DFT results

We ran N12 on monoclinic Ga1 I5 Na4 in C2/m, monoclinic (remark: doubtful: it includes the strain energy of another functional's geometry) and found that its formation energy is -1.01 eV/atom.
We ran OFR2 on a neutral Al antisite on the Hf site (AlHf) in Hf2AlN MAX phase (supercell size: 32 atoms, reference: pure elements) (remark: doubtful: it includes the strain energy of another functional's geometry) and found that its formation energy is 2.36 eV.
When Hf replacing Zr (HfZr) (8-fold site) in hexagonal Pt3 Zr5 in P63/mcm, hexagonal (sublattice concentration 1/20) is calculated with DFT (r2SCAN), the substitution energy is 0.00 eV.
When tetragonal Bi1 In10 Sn4 in I4/m, tetragonal is calculated with DFT (PBEsol), the lowest optical phonon at the zone centre (negative if imaginary) is 19.55 cm⁻¹.
When Al substituting for Co in CoNiB in Fdd2 (1 in 8) is calculated with hybrid DFT (HSE06) (remark: doubtful: it includes the strain energy of another functional's geometry), the substitution energy is -0.87 eV.
We ran MACE-MPA-0 (machine-learned potential) on a neutral K vacancy (VK) (site 1 of 2) in α-K2ZnBr4 (supercell size: 28 atoms, reference: pure elements) and found that its formation energy is 3.57 eV.
We ran PBEsol+D3(BJ) on Ga substituting for N in AgBC4N4 in P-43m (1 in 16) (remark: doubtful: it includes the strain energy of another functional's geometry) and found that its substitution energy is 4.35 eV.
When the (101) surface of Sc2Cu2Bi in P4/mbm (5.0 Å film) is calculated with DFT (PBEsol), the surface energy is 1.37 J/m2.